DFT (r2SCAN) predicts that a single interstitial Ta atom in a-Ta36Si14N50 (largest interstitial voids as initial sites, relaxed, arithmetic mean over sites) (remark: a learned potential made the glass) has a Bader charge of Ta at its equilibrium site of 1.87 e, an atoms-in-molecules (AIM) volume of Ta at its stable site of 12.9 Å³, a magnetic moment on Ta at its relaxed site of 0.0 μB and a nearest-neighbor distance of Ta in the relaxed structure of 2.01 Å.

ωB97M-V/C-PCM//B3LYP-D4 predicts that the aqueous-phase attack of the H2F3⁻ ion that cleaves the Si–N bond of SiF3-NHSiH3 (a cluster representing silicon nitride) (3 additional explicit water molecules, 1 M etchant, associative pathway, not the lowest path found) (remark: this method missed its lab check; ωB97M-V's Si-N barriers are far below those from measured etch rates) has a maximum Gibbs energy rise from the reactants or any minimum to a later transition state at 25 °C of 36.9 kJ/mol.

r²SCAN+rVV10 gives a 6-atom titanium nucleus on the clean GaN(10-10) surface (lowest in energy among the flat-lying isomers) a shortest Ti-Ti distance in the cluster of 2.78 Å, a distance to the nearest surface N atom of 1.82 Å, a qB(cluster) of 5.21 e, a net Hirshfeld spin moment of the cluster of 8.1 μB and a binding energy of the cluster to the surface, relative to the free cluster in the same frozen geometry (positive if bound) of 20.18 eV.

DFT (r2SCAN) gives monoclinic (P21/c) Hf0.5Zr0.5O2 with Y on 3.12% of cation sites and H on 1.56% of anion sites (fully relaxed Zr16Hf15YO63H supercell, one special quasi-random structure) (remark: not checked against measurements) a mean optical dielectric constant of 4.68.

HSE06 on r²SCAN geometries predicts that an O atom (bonded to 1 In and 3 Ga; 2.89 Å from the defect) at interstitial H (charge -1; as a hydroxyl; nearest metals Ga at 2.4 Å, In at 2.5 Å, Ga at 2.6 Å, In at 2.6 Å and In at 2.7 Å) in indium gallium oxide (amorphous, 2 In per 1 Ga) (remark: such values missed their lab check; a learned potential made the glass; metals trap two of the electrons, and in HSE06 such forms are almost never as stable as charge +1) has a C_Q(¹⁷O) of 2.65 MHz.

ωB97X-D3(BJ) gives gaseous PtO3⁻ (doublet, anion of: platinum trioxide) a distance from the Pt centre to the nearest ligand O atom of 1.747 Å, a max. central atom-ligand distance d(Pt-O) of 1.766 Å, a smallest O–Pt–O valence angle of 112 deg and a largest ∠O–Pt–O of 124 deg.

HSE06 + Boltzmann transport with a constant relaxation time gives BaNi2P4 [Immm] (r2SCAN structure, axes a < b < c) (remark: the same calculation in r2SCAN missed its lab check on Hall coefficients for a constant mean free path) an ordinary Hall coefficient for B ∥ a and ωcτ ≪ 1 at 295 K (RH < 0 for electrons) of 2.82 ×10⁻¹⁰ m³/C, an ordinary Hall coefficient R0 at 295 K in a weak field parallel to b (negative for electron-like carriers) of 5.92 ×10⁻¹⁰ m³/C, a 295 K low-field ordinary Hall coefficient (B along c, electrons negative, holes positive) of 1.25 ×10⁻¹⁰ m³/C and a direction-averaged ordinary low-field Hall coefficient RH at 295 K (negative for electrons) of 3.33 ×10⁻¹⁰ m³/C.

scalar-relativistic MP2 gives an isolated system of one neutral chlorine atom and one neutral chromium atom (lowest state found, E(AB) − E(A) − E(B)) (remark: not checked against measurements) an interaction energy at a separation of 1.1 Å of 43.25 eV, an interaction energy at a separation of 1.2 Å of 27.92 eV, an interaction energy at a separation of 1.3 Å of 17.20 eV, an interaction energy at a separation of 1.4 Å of 10.17 eV, an interaction energy at a separation of 1.5 Å of 5.148 eV and an interaction energy at a separation of 1.6 Å of 1.707 eV.

r²SCAN + Boltzmann transport with a constant mean free path gives La2BiN [P4/nmm] (r²SCAN geometry) (remark: not checked against measurements; without dispersion, so weakly bound layers or chains may lie too far apart; its Fermi surface is small, so slight doping could change this greatly; it has a gap, or nearly one, in some functional, so may be no metal) a [ρ(B) − ρ(0)]/ρ(0) (orbital, B ⊥ J, mean of three axes, Bλ = 100 T nm) of 4.5 %, a [ρ(B) − ρ(0)]/ρ(0) (orbital, B ⊥ J, mean of three axes, Bλ = 1000 T nm) of 120 %, an orbital Δρ∥/ρ0 averaged over three axes at Bℓ = 100 T·nm of 0.58 % and an orbital Δρ∥/ρ0 averaged over three axes at Bℓ = 1000 T·nm of 3.4 %.

CCSD(T)//ωB97X-D3(BJ) predicts that the exchange reaction TiF4(g) + Al(CH3)3(g) → Ti(CH3)F3(g) + Al(CH3)2F(g) (remark: not checked against measurements) has an enthalpy of reaction at 298 K of -23.0 kJ/mol.

hybrid DFT (HSE06) gives hydrogen interstitial close to the amorphous SiO2/amorphous InGaZnO4 interface (1.9 Å into the amorphous InGaZnO4 from interface 2, bonded to 1 O at charge +1, bonded to 1 O at charge -1, Fermi level at the VBM of amorphous InGaZnO4, against H2 molecules) (remark: one site in one model; not checked against measurements) a defect formation energy in charge state +1 of -3.04 eV.

DFT (PBEsol) gives the band of the rock of CH3 bonded to N (the 4th highest in wavenumber of 4 such; one mode per cell) at the reacting site after the step SiMe3(NMe2) → SiMe3* + NMe2* on bare AlN(10-10) (0.9 nm² cell) (remark: the product may have lower forms) a harmonic frequency ω of 1020 cm^-1.